DFT results

Within r2SCAN, Hf₅MoRu₄ (space group P4/mmm, tetragonal) is found to have a lattice constant a of 3.234 angstrom, a length of lattice vector c of 16.37 angstrom, a mass density of 13.51 g cm⁻³, an average distance from each atom to its closest neighbor of 2.800 angstrom and a minimum distance between any two atoms of 2.776 angstrom. NaLiCa₂Tl₂Sn₂ (space group P4̄m2, tetragonal) was studied in HSE06, where its computed band gap equals 0.3 eV. Substitutional antimony on the magnesium site (SbMg) (11-fold site) in Mg₉Si₅ (space group P6₃/m, hexagonal) (1 out of 18) was studied in r²SCAN+SOC (remark: doubtful: it includes the strain energy of another functional's geometry), where its substitution energy equals 1.6 eV. Within r²SCAN+D3(BJ)-ATM+SOC, substitutional selenium on the nitrogen site (SeN) in Hf₆N₂O (space group P3̄1m, trigonal) (1 out of 6) is found to have a substitution energy of 3.2 eV.